Computed values

Q: What does DD-PBE0+SOC give for PoTeCl2 (C2/m, No. 12)?
A: The calculated E_gap is 0.7 eV.

Q: What does HSE06 give for WPtAg (P4/nmm) (+2.4% biaxial strain in the (001) plane, other dimensions held)?
A: The calculated E_gap is 0.0 eV.